Simulation summary

Compound & Space group & Theory & V/N [Å3/atom] \\
\hline
Ca$_{3}$Hf$_{3}$Sb$_{2}$P$_{4}$ & P$\bar{1}$, #2 & DFT (PBEsol) & 22.3 \\